Computed values

According to PBEsol on r²SCAN+rVV10 geometries, a shorted parallel-plate capacitor made of (0001)-oriented WZ Al₀.₆₇Sc₀.₃₃N and (111)-oriented, titanium-terminated TiN electrodes (8 cation planes thick, ordered alloy with zigzag chains of the rarer cation, rock-salt TiN strained to fit the film, single domain, with Mg in place of all the outermost cations at its top interface, at the top electrode) (remark: the same calculation in r2SCAN+rVV10 missed its lab check; the electrode is strained by up to 5.6%; an interface reacted; includes any change in the interface's bonding) has an electron barrier change ΔΦ_n upon polarization switching (away from the electrode minus toward it) of 0.42 eV.
According to HSE06 on r²SCAN geometries, a Ga atom (bonded to 5 O; 2.83 Å from the defect) at an O vacancy holding one H (charge -1; as H on metal; the missing O was bonded to 3 In and 1 Zn; nearest metals Zn at 1.7 Å, In at 1.9 Å, In at 2.0 Å, In at 2.4 Å and Ga at 3.7 Å) in amorphous mixed oxide of indium, gallium and zinc in the atomic proportions 2:1:1 (remark: such values missed their lab check; a learned potential made the glass; it may ionize in a larger cell; metals trap two of the electrons, and in HSE06 such forms are almost never as stable as charge +1) has a nuclear quadrupole coupling constant C_Q of ⁷¹Ga of -11.5 MHz.